Calculated properties

Within PBEsol, the band of the O-H stretch of weakly hydrogen-bonded OH bonded to Si (one mode per cell) at the reacting site before the step O-HfCl3* + tBuOH → O-HfCl2(OtBu)* + HCl (earlier: HfCl4 binds at O-H and loses Cl as HCl) on α-cristobalite SiO2(101) with 4.9 single silanols per nm² (1.6 nm² cell) is found to have a mean bond length ⟨r⟩ of the stretching bonds of 0.977 angstrom.

Within RPBE on r²SCAN geometries, the recoil ejection of H from the surface of pristine Ge(100) in the p(2×2) buckled-dimer reconstruction after an uptake of 3.1 HCl nm⁻² (momentum imparted along the outward normal to H lying 0.52 Å below the uppermost atom and held to the surface by 1 H-Ge bond, 1.28 nm² surface cell at 0 K) (remark: the same calculation in r2SCAN missed its lab check on differences between elements' cohesive energies) is found to have a ΔE for removal of neutral H to infinity (all atoms frozen) of 2.94 eV.

Within ωB97X-D3(BJ), the encounter complex for gas-phase conversion of Sc(C₂H₅)₂Cl and Zn(C₂H₅)₂ into Sc(C₂H₅)₃ and Zn(C₂H₅)Cl by ligand exchange (S = 0) is found to have a Zn-Cl bond distance (bond that forms during the reaction) of 2.82 angstrom and a Mayer bond index of the Zn-Cl bond that the reaction creates of 0.14.

C on Si's site next to N on C's site in 4H-SiC (space group P63mc) (4H polytype, charge 0, Cs symmetry, local vibrational mode: the 3rd highest of 3, mostly of atoms other than the defect's C and N, in a phonon gap) was studied in RPBE at r²SCAN's lattice (remark: its lab check passed, but had no case like this), where its harmonic vibrational frequency equals 701 cm-1.

TaAl₃ (space group I4/mmm) (D0₂₂, shear on (001) in the [010] direction under P = 8 GPa, remaining stresses relaxed, stress and strain relative to the hydrostatic reference) was studied in r2SCAN, where its lowest phonon frequency on a small supercell's q-grid at shear strain γ = 14% (zone-center acoustic modes omitted, negative for an unstable mode) equals 2.98 THz and its lowest phonon frequency on a small supercell's q-grid at shear strain γ = 21% (zone-center acoustic modes omitted, negative for an unstable mode) equals 1.12 THz.

W(CH₃)₂(CH)* → W(CH₃)(CH)* + CH₃* on W(110) was studied in optB88-vdW//rev-vdW-DF2 (remark: the same calculation in rev-vdW-DF2 missed its lab check; an earlier saddle may be higher), where its ETS − EIS, with the adsorbed reactant as initial state equals 0.56 eV.

aqueous-phase [Sn(CH₂N₅)(OH)(H₂O)₂] (seesaw, singlet, ligand bound by 1 ring N; ligand, in any protonation state: 5-aminotetrazolate) was studied in B3LYP-D4/C-PCM with 12 explicit outer waters, where its average distance from tin to the nitrogen donor in the ligand's ring equals 2.305 angstrom, its average Sn–OH bond length equals 2.111 angstrom, its mean Sn–O(water) bond distance equals 2.529 angstrom, its number of hydrogen bonds accepted from the solute by outer-shell water molecules equals 5 and its number of H-bonds accepted from outer-shell waters equals 4.

the splitting of surface-bound Si₂H₆ into 2 surface-bound SiH₃ fragments on molybdenum(321) with a pre-existing bromine coverage of 6.3 atoms per nm² (supercell area of 1.11 nm²) was studied in RPBE//rev-vdW-DF2 (remark: the layer rearranges into a higher form than its reference, and a lower one may exist; the barrier may be far too high, as the path may not begin at the reactant's lowest pose; only an estimate, as no saddle converged), where its Ea of the reverse step, with the products adsorbed apart as the reference equals 2.56 eV.

A Ga-on-Zn antisite complexed with a native O interstitial in InGaZnO₄ (space group P2/m) (ordered-cation model, N↑ − N↓ equivalent to 1 μB at q = 0 and 0 μB at q = -1) was studied in r2SCAN (remark: one charge is never the lowest (negative U); such energies were too low in their lab check), where its vertical optical transition energy for electron ionization at q = -1 equals 1.75 eV.

Within G0W0 from r²SCAN + r²SCAN+rVV10 relaxation energies, a Re-for-Al substitution in AlSb (space group F4̄3m) (remark: spin-orbit coupling matters here, and is left out; less sure for a partly filled d or f shell; not converged with the cell's size; not checked against measurements) is found to have a (1+/0) thermodynamic transition level above the valence band edge of 0.44 eV and an acceptor ionization energy (0/1−) of 1.58 eV.

Within r²SCAN+rVV10, a two-layer PtSSe on PtSe₂ heterostructure in the AbC BaC stacking, with S-Pt-Se sequence from the bottom in the top layer (site letters run upward, cations lowercase and anions uppercase, layers constrained to equal in-plane lattice constants) (remark: not checked against measurements) is found to have a valence-band maximum (VBM) energy referenced to the upper vacuum level, at a fraction 0.24 of the path from Γ to K of -5.122 eV, a layer 1 contribution to the VBM (layers counted from the bottom) of 59 %, a layer 2 contribution to the VBM (layers counted from the bottom) of 41 %, a lowest conduction-band energy referred to the vacuum above (at 0.50 of the way from the zone centre to M) of -4.292 eV, a CBM weight on layer 1 from the bottom of 29 % and a CBM weight on layer 2 from the bottom of 71 %.

An In atom (bonded to 6 O; 3.84 Å from the defect) at interstitial H (charge +1; as a hydroxyl; nearest metals In at 2.5 Å, Zn at 2.6 Å, In at 2.6 Å, Zn at 2.7 Å and Zn at 2.8 Å) in amorphous In-Ga-Zn-O (In:Ga:Zn = 2:1:3) was studied in r2SCAN (remark: such values missed their lab check, which had only other elements; a learned potential made the glass), where its ¹¹⁵In C_Q equals 188 MHz and its EFG asymmetry parameter η equals 0.51.